amorphous SiO2 surface bearing 4.1 OH per square nanometer, etch step (*O)3SiF + HBr(g) → (*O)2SiBrF + *OH (HBr breaking the Si-O back bond), at the Si that starts bonded to F at 1.56, O at 1.61, O at 1.62 and O at 1.63 Å, whose 1.63 Å bond breaks, 1.45 nm² cell / r2SCAN+rVV10 (remark: one patch of a glass that a learned potential made; one site of one small amorphous model; the surface is metastable, as it has a lower form) / E_HOMO (slab, before reaction, vs. vacuum) -8.03 eV / position of the slab's lowest empty level prior to reaction, with the vacuum level set to zero -1.85 eV / change in outward dipole moment per cell from the initial surface to the transition state -0.41 e Å
amorphous Si3N4 with 4.3 NH2 and 4.3 NH per nm², etch step (*N)3Si(NH2) + HCl(g) → (*N)3SiCl + NH3(g) (HCl replacing NH2), at the Si that starts bonded to N at 1.72, N at 1.75, N at 1.77 and N at 1.77 Å, whose 1.72 Å bond breaks, 1.16 nm² cell / r2SCAN+rVV10 (remark: its edge-sharing tetrahedra may be unusually reactive; one patch of a glass that a learned potential made; one site of one small amorphous model; the surface is metastable, as it has a lower form) / highest occupied energy level of the slab relative to vacuum after the reaction step and removal of any gaseous product -4.81 eV / lowest unoccupied orbital energy ε_LUMO of the slab relative to E_vac (post-step, any volatile product removed) -0.95 eV / outward dipole difference per cell, μ_final − μ_initial, between the surfaces after and before the step, with any gaseous product desorbed -0.20 e Å
H-terminated Si(001)-(2×1), neutral Bi atom on Si's site, 2.36 nm² cell / r2SCAN+rVV10 (remark: its k-points omit Γ, so the gap may be too wide) / highest occupied level of the slab (with Bi in the second atomic layer, relative to vacuum) -3.95 eV / lowest unoccupied level of the slab (with Bi in the second atomic layer, relative to vacuum) -3.66 eV / highest occupied level of the slab (with Bi in the third atomic layer (between the dimer rows), relative to vacuum) -3.75 eV / lowest unoccupied level of the slab (with Bi in the third atomic layer (between the dimer rows), relative to vacuum) -3.63 eV
Si(100) (2×1) reconstructed surface with every dimer atom capped by one Cl, full inhibitor layer of butanethiol (bound by BuSH + Cl* → C4H9S* + HCl), 1.18 nm² cell, 6.8 molecules per nm² / r2SCAN+rVV10 (remark: the full layer is unfavourable at 200 °C and 100 Pa; this layer may not form) / highest occupied state of the slab referenced to the vacuum level -4.09 eV / lowest unoccupied level of the slab relative to vacuum -2.46 eV
Ge(110) with a monolayer of H (one on each outermost Ge atom), etch step (*Ge)(*GeH)2GeH + HCl(g) → (*Ge)(*GeH)GeHCl + *GeH2 (HCl breaking the Ge-Ge chain bond), 1.36 nm² cell / r2SCAN+rVV10 (remark: its k-points omit Γ, so the gap may be too wide) / E_HOMO (slab, before reaction, vs. vacuum) -4.97 eV / position of the slab's lowest empty level prior to reaction, with the vacuum level set to zero -2.84 eV
hydroxylated monoclinic ZrO2(-111), with 4.5 bridging OH per nm², 1.33 nm² cell / HSE06-D3(BJ)//r2SCAN+rVV10 / highest occupied state of the slab referenced to the vacuum level -7.22 eV / lowest unoccupied level of the slab relative to vacuum -1.67 eV
initially clean α-Al2O3(0001) slab in which 2.9 oxygen atoms per nm² have each been exchanged for 2 F, 1.37 nm² cell / HSE06//r2SCAN+rVV10 / E_VBM − E_vac of the slab -8.25 eV / LUMO energy of the slab with respect to the vacuum level -2.09 eV
clean AlN(11-20), neutral C atom on N's site, 1.07 nm² cell / r2SCAN+rVV10 (remark: its k-points omit Γ, so the gap may be too wide) / highest occupied level of the slab (with C in the fifth atomic layer, relative to vacuum) -5.84 eV / lowest unoccupied level of the slab (with C in the fifth atomic layer, relative to vacuum) -4.85 eV
bare GaN(10-10) slab, etch step *GaF + HF(g) → *GaF-F + H (on 1 N) (HF splitting its H-F bond; once the site has reacted with 1 HF), 0.99 nm² cell / r2SCAN+rVV10 / E_HOMO (slab, before reaction, vs. vacuum) -6.35 eV / position of the slab's lowest empty level prior to reaction, with the vacuum level set to zero -4.37 eV
H-terminated Si(001)-(2×1), reaction GaCH3(g) + H* → GaH(CH3)* (insertion in a surface bond) at a surface Ge atom next to Si, 2.36 nm² cell / r2SCAN+rVV10 (remark: its k-points omit Γ, so the gap may be too wide) / pre-reaction HOMO level of the slab relative to E_vac -5.38 eV / slab ε_LUMO referenced to the vacuum level (before reaction) -3.39 eV
initially clean w-ZnO(10-10) with 0.7 nm⁻² O exchanged for S, 1.34 nm² cell / HSE06//r2SCAN+rVV10 / E_VBM − E_vac of the slab -6.63 eV / LUMO energy of the slab with respect to the vacuum level -4.28 eV
wurtzite-type CoO(0001) surface with a bridging OH coverage of 5.7 nm⁻² (model of the native oxide of Co), inhibitor layer of acetic acid (bound by AcOH + OH* → C2H3O2* + H2O), 1.40 nm² cell, 0.7 molecules per nm² / r2SCAN+rVV10 / highest occupied state of the slab referenced to the vacuum level -4.09 eV / lowest unoccupied level of the slab relative to vacuum -3.15 eV
a-HfO2 (F coverage: 6.7 nm⁻²), inhibitor layer of (dimethylamino)trimethylsilane (bound by SiMe3(NMe2) + F* → C2H6N* + SiC3H9F), 1.19 nm² cell, 0.8 molecules per nm² / r2SCAN+rVV10 (remark: one patch of a glass that a learned potential made; the slab has a lower form; this layer may not form) / highest occupied state of the slab referenced to the vacuum level -6.65 eV / lowest unoccupied level of the slab relative to vacuum -2.32 eV
amorphous TiO2 surface bearing 4.1 OH groups per nm², inhibitor layer of pyridine (bound by pyridine + H* → C5H6N*), 1.46 nm² cell, 0.7 molecules per nm² / r2SCAN+rVV10 (remark: one patch of a glass that a learned potential made) / highest occupied state of the slab referenced to the vacuum level -7.33 eV / lowest unoccupied level of the slab relative to vacuum -4.12 eV
clean C(100)-(2×1) surface of diamond, with symmetric dimers, after uptake of 11.9 F atoms/nm², 1.01 nm² cell / r2SCAN+rVV10 (remark: r2SCAN+rVV10's magnetism here may be an artefact; this method missed its lab check on level shifts) / E_VBM − E_vac of the slab -7.76 eV / LUMO energy of the slab with respect to the vacuum level -4.85 eV
(0001) face of 4H-SiC with one hydrogen atom bonded to every surface silicon atom, etch step (*C)3SiH + HF(g) + H2O(g) → (*C)3SiF + H2(g) + H2O(g) (HF replacing H, with H2O as the proton's relay), 0.98 nm² cell / r2SCAN+rVV10 (remark: on the hexagonally stacked one of this polytype's two terraces) / E_HOMO (slab, before reaction, vs. vacuum) -6.13 eV / position of the slab's lowest empty level prior to reaction, with the vacuum level set to zero -3.29 eV / change in outward dipole moment per cell from the initial surface to the transition state 0.41 e Å
clean AlN(11-20), reaction InCH3(g) → InCH3* (adsorption of a growth species), 1.07 nm² cell / r2SCAN+rVV10 (remark: its k-points omit Γ, so the gap may be too wide) / highest occupied level of the slab (before adsorption, relative to vacuum) -6.05 eV / lowest unoccupied level of the slab (before adsorption, relative to vacuum) -2.03 eV / highest occupied level of the slab (with the molecule adsorbed, relative to vacuum) -5.38 eV / lowest unoccupied level of the slab (with the molecule adsorbed, relative to vacuum) -2.48 eV
clean InP(110) slab, reaction SiH4(g) → SiH3* + H* (dissociative adsorption; SiH3 goes to the P atom and H to the In atom) at two top atoms that surface each other across a trough (bare In and bare P), 1.47 nm² cell / r2SCAN+rVV10 (remark: its k-points omit Γ, so the gap may be too wide) / pre-reaction HOMO level of the slab relative to E_vac -5.61 eV / slab ε_LUMO referenced to the vacuum level (before reaction) -3.66 eV
H-terminated 4H-SiC(0001), neutral N atom on Si's site, 0.98 nm² cell / r2SCAN+rVV10 (remark: includes a rearrangement of the surface; its k-points omit Γ, so the gap may be too wide; the dopant has lost some of that site's bonds) / highest occupied level of the slab (with N in the top atomic layer, relative to vacuum) -4.90 eV / lowest unoccupied level of the slab (with N in the top atomic layer, relative to vacuum) -3.58 eV / highest occupied level of the slab (with N in the third atomic layer, relative to vacuum) -4.98 eV / lowest unoccupied level of the slab (with N in the third atomic layer, relative to vacuum) -3.94 eV
initially bare bixbyite-type In2O3(111) after O → 2 F exchange at 3.4 O sites per nm², 1.78 nm² cell / r2SCAN+rVV10 (remark: a rebuilt layer, which a real surface needn't reach) / E_VBM − E_vac of the slab -7.09 eV / LUMO energy of the slab with respect to the vacuum level -5.65 eV